First-principles data

Task: estimate the HSE06 on r²SCAN geometries result for an O atom (bonded to 1 In, 1 Ga and 1 Zn; 2.83 Å from the defect) (the lower in coupling of 2 such) at an O vacancy holding two H (charge 0; as two H on metals; the missing O was bonded to 3 In and 1 Ga; nearest metals Ga at 1.9 Å, In at 2.3 Å, In at 2.4 Å, In at 2.8 Å and In at 3.6 Å) in low-density a-InGaZnO4 model with ρ = 5.53 g·cm⁻³ (remark: such values missed their lab check; a learned potential made the glass; includes a lasting rearrangement of the glass; the sign means little, as η is near 1).
Answer: electric quadrupole coupling constant C_Q of the O-17 nucleus -5.03 MHz